First-principles data

compound; symmetry; case; theory; remark; result
substitutional Ag on the Ti site in amorphous TiB2; -; mean value over the sites sampled; PBEsol on r²SCAN geometries; "not checked against measurements; a learned potential made the glass; some hops differ from the host atom's; sites were chosen for an easy hop of the host's atom"; "solute–vacancy binding energy for an adjacent Ti vacancy (positive = attraction) 0.14 eV; activation energy of the vacancy hop relative to that of Ti itself (difference in barriers minus vacancy binding) -1.12 eV"
HfO2 (amorphous) on WS2 (monolayer); -; "O atom (bonded to 4 Hf at 2.09 to 2.69 Å; 2.7 Å from the defect's centre; 3.4 Å into the amorphous HfO2 from the interface) at an O dangling bond (backed by one Hf) (charge -1; 2.0 Å into the amorphous HfO2 from the interface) in a stack"; HSE06 ΔSCF on HSE06+D3(BJ) geometries; "atoms' shifts narrowly missed their lab check; one small model of the interface"; O 1s chemical shift relative to the same atom in the absence of the defect -0.26 eV
amorphous In-Zn oxide (In:Zn = 1:2); -; O atom (of those within 4 Å) whose 1s level changes most at an O vacancy (charge +2); HSE06 on r²SCAN geometries; "such values missed their lab check; a learned potential made the glass; some sites aren't minima in HSE06; some sites include a lasting rearrangement of the glass"; "unsigned ¹⁷O QCC (C_Q), avg. of the 10 O(1 In, 3 Zn) sites 2.96 MHz; average absolute quadrupolar coupling constant C_Q of O-17, 5 sites bonded to 4 Zn 3.02 MHz"
zinc-blende-type AlN alloyed with Be and Ge at cation fractions of 8.33% and 8.33%, respectively; -; relaxed lattice parameters and positions (zero stress), one Al40Be4Ge4N48 SQS, no configurational averaging; r²SCAN+rVV10; -; "effective coordination of Al atoms 4.0; average bond length of Al 1.885 Å; effective coordination of Ge atoms 4.0; average bond length of Ge 1.870 Å; effective coordination of Be atoms 3.9; average bond length of Be 1.819 Å"
F-43m GaP host with cadmium incorporated at 1.56% of the gallium lattice positions (3.9×10²⁰ cm⁻³); -; periodically repeated neutral dopants, lattice constants fixed at the undoped r2SCAN values; r2SCAN; not checked against measurements; "⟨Δa/a⟩ expected on full cell relaxation 0.110 %; doping-induced linear strain coefficient β (ε = βN) 2.84 Å3; computed strain-induced band-gap shift (dopant lattice strain only) 0.006 eV"
orthorhombic Hf0.5Zr0.5O2(100)/amorphous SiO2 stack; -; "O atom (bonded to 2 Si at 1.59 Å with an angle of 145°; 4.7 Å from the defect's centre; 5.8 Å into the amorphous SiO2 from the other interface) at an O vacancy (charge 0; 3.0 Å into the amorphous SiO2 from the interface) in a stack"; r²SCAN ΔSCF on HSE06 geometries; "atoms' shifts narrowly missed their lab check; one small model of the interface; the alloy is an ordered stand-in; includes this model's interface dipole"; ΔBE O 1s vs. the mean reference line in pristine orthorhombic Hf0.5Zr0.5O2 1.73 eV
the reaction SiH3Cl* → SiH2Cl* + H* on Si-terminated TaSi2(10-12) precovered with 11.8 Si per nm²; -; 1.53 nm² cell; harmonic transition-state theory on RPBE//rev-vdW-DF2; the reactant is unbound in this method, so this means little; "decadic logarithm of the forward rate coefficient in s⁻¹ at 200 °C 6.7; decadic logarithm of the forward rate coefficient in s⁻¹ at 300 °C 7.6; decadic logarithm of the forward rate coefficient in s⁻¹ at 400 °C 8.3"
beta-Ga2O3; C2/m; Ca on Ga's site next to Ti on Ga's site, in its lowest form at each charge; HSE06; not checked against measurements; "ΔE^f (q = 0, hydrostatic, ΔV/V0 = -1.5%) 226 meV; ΔE^f (q = 0, hydrostatic, ΔV/V0 = +1.5%) -224 meV; ΔE_form (-2% biaxial strain, (001) plane, q = 0) 472 meV; ΔE_form (+2% biaxial strain, (001) plane, q = 0) -491 meV; ΔE^f (q = 0, σ ∥ [100], ε = -1%) 54 meV; ΔE^f (q = 0, σ ∥ [100], ε = +1%) -54 meV"
α-cristobalite SiO2(101) surface with 4.9 single silanol groups per nm²; -; "band of the O-H stretch of weakly hydrogen-bonded OH bonded to Si (the higher in wavenumber of 2 such; 2 modes per cell) at the reacting site before the step O-SiMe3* + MoO2Cl2 → O-MoO2Cl* + SiMe3Cl (earlier: SiMe3(NMe2) binds at O-H and loses NMe2 as HNMe2), 1.6 nm² supercell"; PBEsol; not checked against measurements; surface-normal component of the infrared intensity per cell 0.4 km/mol
fluorinated alpha-Al2O3(0001), 10.2 F/nm²; -; ligand transfer F* + GaCl3 → Cl* + GaFCl2, which hands Cl to a top Al atom (originally bonded to 2 O and 2 F), surface unit cell of 1.37 nm²; transition-state theory on ωB97M-V//r²SCAN+rVV10; "r2SCAN+rVV10 missed its lab check on barriers; a higher saddle may lie on the way; the products lie above the transition state; the starting site has a lower form"; "log10 k (k in s⁻¹) at 150 °C, starting from the adsorbed state 7.4; log10 k (k in s⁻¹) at 250 °C, starting from the adsorbed state 8.3; log10 k (k in s⁻¹) at 350 °C, starting from the adsorbed state 9.0"
cubic TaN(100), initially unterminated, after 5.2 N/nm² were exchanged for 2 O each; -; reaction N(surface) + 2 H2O(g) → 2 O(surface) + NH3(g) + 1/2 H2(g), surface unit cell of 0.77 nm²; rev-vdW-DF2//r²SCAN+rVV10; "not checked against measurements; a rebuilt layer, which a real surface needn't reach; the slab may be too thin; the starting surface has a lower form"; "integral reaction energy at this coverage, averaged from zero coverage -2.89 eV; average reaction energy from 2.6 per nm² to this coverage -3.32 eV"
free-standing HfO2 slab (parent phase: tetragonal P42/nmc, orientation: (110), cation layers: 6); -; NH3 adsorbed on both surfaces at 2 per 26 Å² each, indexed to lattice parameters 3.6, 3.6 and 5.2 Å; r²SCAN on r²SCAN+rVV10 geometries; "not checked against measurements; it may have no barrier to the lower form; sensitive to the arrangement of H; only metastable"; magnitude of the vacuum potential step across the slab 0.02 eV
Al(C2H5)I2 adsorbate on Al/Cu-terminated θ-phase CuAl2(101); -; -; rev-vdW-DF2; some starts fell apart, so it may be short-lived; "closest Al(ads)–Cu(surf) contact 2.36 Å; shortest bond from adsorbate Al to surface Al 3.16 Å; closest I(ads)–Al(surf) contact 2.69 Å; aluminum–carbon bond length in the adsorbate 1.98 Å; length of the C–C bond in the adsorbed state 1.53 Å; length of the longest Al-I bond within the adsorbed species 2.96 Å"
Al/Al(111), single adatom at an A-type step with alternating Al and Ag edge atoms; -; -; transition-state theory on PBEsol with r²SCAN+rVV10's prefactor; "the same calculation in r2SCAN+rVV10 missed its lab check on barriers; the adatom is metastable, as it's lower once it enters or rearranges the surface; the added element's arrangement is assumed; the prefactor is assumed, and may be tenfold off"; "kex,down per path (T = 25 °C) 8.1e+07 s⁻¹; kex,down per path (T = 100 °C) 6.6e+08 s⁻¹; kex,down per path (T = 250 °C) 7.3e+09 s⁻¹; kex,down per path (T = 400 °C) 2.8e+10 s⁻¹"
gas-phase dissociation Hf(NMe2)2(OiPr)⁺ → Hf(NMe2)(OiPr) + NMe2⁺ (rearranged); -; -; ωB97M-V//ωB97X-D3(BJ); not checked against measurements; energy change on dissociation at 0 K 4.01 eV
the reaction TiCpCl3* → TiCl3* + (Cp)* on Al-terminated γ-TiAl(110) precovered with 7.3 Cl per nm²; -; 1.37 nm² cell; RPBE//rev-vdW-DF2; "the surface itself rearranges; may include the slab's own magnetism; the layer rearranges into a lower form than its reference; the program warned about an electronic state; counts from the reactant's rearranged layer; the search may have missed a lower arrangement of the layer; may include a further rebuilding of the surface; the layer is metastable; a lower path may have been missed; only an estimate, as no saddle converged; the reactant is unbound in this method, so this means little"; energy barrier for the surface reaction from the adsorbed initial state 2.87 eV
periclase (MgO); -; Fe_Mg defect, net spin moment: 4 μB for charge +2, 5 μB for charge +1; HISS; such barriers missed their lab check, and real ones can be far lower; classical thermal barrier for hole capture from the 1D configuration-coordinate model, starting charge state +1 0.19 eV
hydroxylated anatase TiO2 (001) facet with 4.7 singly coordinated OH groups per nm²; -; "surface O atom (bonded to Ti, and to Ti of the adsorbate; 0.4 Å below the adsorbate-free surface's top heavy atom) beside the adsorbed product of the step O-H* + TiI4 → O-TiI3* + HI, coverage 0.78 × 10¹⁴ cm⁻²"; r²SCAN ΔSCF on r²SCAN+rVV10 geometries; "its lab check passed, but had no case like this; the real surface's full reconstruction is left out; the product may have lower forms"; "O 1s binding energy (referenced to the vacuum level of the adsorbate-free surface, calibrated to one measured line) 535.55 eV; O 1s binding energy shift relative to the substrate peak -0.10 eV; O 1s BE shift from the substrate line (initial-state part only) -0.14 eV; relaxation contribution to the O 1s chemical shift with respect to the substrate peak 0.04 eV"
4H-SiC; P63mc, no. 186; H_i-Ga_Si pair, 4H polytype, charge -1, spin 1/2, on the quasi-cubic site of Si, about Cs symmetry, nucleus: C with 4 Si at 1.88 to 1.91 Å, 2.3 Å from the atom with the most spin; PBEsol on HSE06 geometries; this charge is never the stable one; "A_iso(¹³C) 17.6 MHz; anisotropic ¹³C HFC A_aniso (A∥ = A_iso + 2A_aniso) 3.84 MHz; Voronoi spin population of the atom 0.037 electrons"
Al3 Sc1; Pm-3m, no. 221; L12 structure, P = 4 GPa held constant, (111)[11-2] shear, other stresses relaxed, stress and strain zeroed at the hydrostatic state; r2SCAN; -; "length of the most stretched Al–Sc bond at 0% shear strain 2.850 Å; length of the most stretched Al–Sc bond at 1.4% shear strain 2.868 Å; length of the most stretched Al–Sc bond at 3.5% shear strain 2.898 Å; length of the most stretched Al–Sc bond at 7% shear strain 2.952 Å; length of the most stretched Al–Sc bond at 10.5% shear strain 3.011 Å; length of the most stretched Al–Sc bond at 14% shear strain 3.078 Å"
Al1 Rh1; Pm-3m, no. 221; vacancy-mediated migration of Sb, starting from Sb_Rh + V_Rh, lowest-energy pair with Sb moved to the Al site; r2SCAN; -; "antimony Bader net charge in the minimum-energy state 0.00 e; μ(Sb) in the lowest-energy state 0 μ_B; relaxation volume Ω_rel of the lowest-energy state 7.5 Å3; shortest Sb–Rh interatomic distance in the most stable configuration 2.58 Å; shortest Sb–Al interatomic distance in the most stable configuration 2.77 Å"
a-In-Zn-O (cation ratio In:Zn = 1:1); -; O atom (bonded to 1 In and 2 Zn at 1.84 to 2.09 Å), quenched structure 5, no defects; r2SCAN; "such values missed their lab check; a learned potential made the glass"; "C_Q (e²qQ/h) of ¹⁷O 5.10 MHz; electric-field-gradient (EFG) asymmetry η 0.59"
non-crystalline In–Ga–Zn oxide with [In]:[Ga]:[Zn] = 10:1:1; -; "In atom (bonded to 6 O; 3.88 Å from the defect) at interstitial H (charge -1; as H on metal; nearest metals In at 1.7 Å, In at 2.0 Å, In at 3.1 Å, In at 3.5 Å and Ga at 3.7 Å)"; HSE06 on r²SCAN geometries; "such values missed their lab check, which had only other elements; a learned potential made the glass; usually not the lowest form at this charge"; quadrupole coupling constant C_Q of ¹¹⁵In 189 MHz
perovskite (BaZrO3)_8 cell with 1 Ba missing and Nb occupying 2 of the Zr positions; -; lowest-energy arrangement identified, zero stress, space group R-3m; HSE06 on r²SCAN+rVV10 geometries; not checked against measurements; computed band gap Eg 4.21 eV
hexagonal La2O3; P-3m1, no. 164; C_O defect, spin magnetic moments of 1 and 2 μB in charge states +1 and 0, respectively, metastable in charge state 0; HSE06; "one charge is never the lowest (negative U); such values missed their lab check"; "ΔE_rel at q = +1, initial geometry q = 0 1.14 eV; Huang-Rhys parameter for charge state +1, from the relaxed geometry of charge state 0 48; effective harmonic phonon energy of the q = +1 potential energy curve in the +1/0 configuration coordinate diagram 20 meV; effective harmonic phonon energy of the q = 0 potential energy curve in the +1/0 configuration coordinate diagram 19 meV"
adsorbed Cr monomer at a type-B step (triangular microfacet) on Pt(111); -; -; transition-state theory on r²SCAN+rVV10 with PBEsol's prefactor; "this method missed its lab check on barriers; the slab's magnetism may be an artefact; only a scale, as the barrier is under 3 kT"; terrace site-to-site jump frequency per path at 400 °C 1.7e+11 s⁻¹
a Si vacancy with added 2 H near the interface of SiO2 on Si(001) (model 2); -; 2.7 Å into the Si from interface 1; r2SCAN; "one site in one model; includes a wider rearrangement of the stack; not checked against measurements"; passivation energy relative to H2 molecules (negative if exothermic) with the Fermi level at Si midgap -1.45 eV
rhombohedral perovskite LaAlO3; -; H_i-Si_Al pair, charge 0, atom: Si with 6 O at 1.72 to 1.84 Å, part of the defect; HSE06 ΔSCF on r²SCAN geometries; "such values missed their lab check; the frozen core may make Si's shifts 10 to 20% too large"; Si 2p binding energy minus that of silicon substituting for aluminum in charge state +1 -0.38 eV
Cl on O's site in amorphous In-Ga-Zn oxide (In:Ga:Zn = 1:2:1); -; mean over sites; r²SCAN + transition-state theory; "a learned potential made the glass; not checked against measurements; a lower hop is often missed; one hop doesn't show how mobile it is"; "lg of the lowest-barrier Cl migration-hop rate in s⁻¹, charge +1, at 100 °C -15.8; lg of the lowest-barrier Cl migration-hop rate in s⁻¹, charge +1, at 250 °C -7.6; lg of the lowest-barrier Cl migration-hop rate in s⁻¹, charge +1, at 400 °C -3.1"
monoclinic ZrO2; P21/c; W on Zr's site, charge -1, spin 3/2, about C1 symmetry, nucleus: O with 2 Zr at 2.00 to 2.15 Å and 1 W at 2.03 Å, 2.03 Å from the atom with the most spin; HSE06; -; "principal component of A(¹⁷O) with the smallest absolute value 0.93 MHz; ¹⁷O A-tensor eigenvalue of intermediate magnitude -1.68 MHz; principal component of A(¹⁷O) with the largest absolute value 4.38 MHz; core-polarization contribution to the ¹⁷O isotropic hyperfine coupling constant 0.94 MHz"
(111) face of bare silver; -; ordered monolayer of the alkyne C10H18 (R-C≡CH → RCC* + ½ H2, R = octyl), packing density 4.63 molecules/nm², 1 per supercell; optB88-vdW on rev-vdW-DF2 geometries; "not checked against measurements; noisy by about 0.05 eV"; WF of the uncoated surface 4.78 eV
a-InGaZnO4 with OH coverage of 6.9 nm⁻²; -; "C atom (in C4H13N2OZr; bonded to 3 H and N; one of 4 alike) of the adsorbed product of the step O-Zr(NMe2)3* + H2O → O-Zr(NMe2)2(OH)* + HNMe2 (earlier: Zr(NMe2)4 binds at O-H and loses NMe2 as HNMe2), coverage 0.86 × 10¹⁴ cm⁻²"; r²SCAN+rVV10; "one small patch, and a learned potential made the glass; the surface is metastable, as it has a lower form; the product may have lower forms"; "d_min(C–H) 1.09 Å; longest C–H bond length 1.10 Å; C–N bond length 1.45 Å; vertical distance above the highest heavy atom of the adsorbate-free surface 2.8 Å"